compound	symmetry	functional	calculated band gap [eV]
Ca2 I6 In1 Rb1	Pmn2$_{1}$, #31	r²SCAN+rVV10	3.38
CaTl2P2	P63/mmc	HSE06	0.00
Ir1 P1 Se1	P2$_{1}$3, #198	HSE06+D3	2.15
As1 Au1 Na1	P6$_{3}$/mmc, #194	r²SCAN	0.00
Ac1 Nb1 O4	I4$_{1}$/a, #88	HSE06	6.14
Cr1 Si1 Ti1	P4/nmm, #129	PBE	0.00
NaTl3Cl4	Pm-3m	r²SCAN+rVV10	2.32
Pb2TiSnO6	R3m	HSE06	3.78
InCl (indium monochloride)	Fm$\bar{3}$m, #225	DD-r²SCANH with spin-orbit coupling	2.27
Al1 F6 Li1 Mg1	P312, #149	r²SCANh	10.10
Ac2 Cu2 O5	P4$_{2}$/mmc, #131	r²SCAN	0.22
Cs2NiSe4	C2/m	DD-r²SCANH with spin-orbit coupling	1.63